DFT results

crystal  space group  case  functional  remark  VBM depth below vacuum [eV]
CaCu2GeS4  I-42m  (100) surface, 5.8 Å film  PBEsol  -  4.97
monoclinic Sc2Te3 (scandium(III) telluride)  C2/c  (010) slab, 6.1 Å film  PBEsol  -  4.72
AgBS2  -  film, in (100) orientation,, about 13 Å thick (on the ordered crystal's own axes), with O for the outermost S  HISS  -  6.70
hexagonal NaBC  P63/mmc  (11-20) slab, 5.6 Å film  optB88-vdW  -  2.79
hexagonal SiSn  P63mc  (11-20) slab, 4.2 Å film, hydrogen-capped  r²SCAN+rVV10  -  5.60
beta-beryllium nitride  -  (10-10) slab, 7.4 Å film  r²SCAN+D3(BJ)-ATM  -  5.16
rhombohedral CdSnCl6  R-3  (10-10) slab, 9.0 Å film  PBEsol  -  7.43
orthorhombic CaSn2S5  Pmmn  2D sheet, 3 layers  N12  -  6.17
trigonal Ga3NPSb  P3m1  (11-20) slab, 3.7 Å film  LDA  -  5.42
monoclinic MgLu2TiO6  P21/c  (010) slab, 8.3 Å film  r²SCAN+rVV10  -  6.25
monoclinic Sb4S2SeTe3  Cm  2D sheet, 1 layer  HSE06+D3(BJ)  doubtful  6.30
monoclinic MgCd3SSe3  Cm  (010) slab, 4.2 Å film  PBEsol+D3(BJ)  -  6.12
monoclinic KCaBrI2  P21/m  (010) slab, 6.9 Å film  HSE06  -  6.61
trigonal Cd3ZnS2Te2  P3m1  (11-20) slab, 6.4 Å film  PBEsol+D3(BJ)  -  5.71
BiSbTe3  R3m  sheet, 2 layers  r²SCAN+D4  doubtful  5.11
monoclinic KGdPdO3  C2/m  (100) slab, 12.5 Å film  HSEsol  -  4.34